Crystal & Symmetry & System & Theory & Density of states within about 0.4 eV of the Fermi level [states/eV per atom] \\
\hline
monoclinic Ba$_{4}$In$_{2}$O & P2$_{1}$/m, #11 & - & vdW-DF2 & 0.773 \\
rhombohedral Ga$_{5}$N$_{3}$P$_{2}$ & R3m, #160 & neutral Ga vacancy (V$_{Ga}$) (site 2 of 5), supercell size: 30 atoms & LDA & 0.259 \\
ZrNbSi2As2 & P4mm & neutral Si interstitial, 24-atom cell & r2SCAN & 0.299 \\
trigonal Sc$_{3}$PtAu$_{2}$In$_{3}$ & P31m, #157 & - & MS-PBEl & 0.422 \\